Simulation summary

| Crystal | Space group | Theory | Result |
|---|---|---|---|
| Cd(NH3)2B6O10N2H6 | Fdd2 | r²SCAN+rVV10 | field gradient Vzz (Cd) -10.9 ×10²¹ V/m²; field gradient's asymmetry (Cd) 0.68 |
| Hf4ZrMo | C2/m | r2SCAN meta-GGA | field gradient Vzz (Zr) -5.04 ×10²¹ V/m²; field gradient's asymmetry (Zr) 0.99; quadrupole coupling size (Zr) 21.4 MHz; highest NQR line (Zr) 5.69 MHz; field gradient Vzz (Mo) 5.17 ×10²¹ V/m²; field gradient's asymmetry (Mo) 0.69 |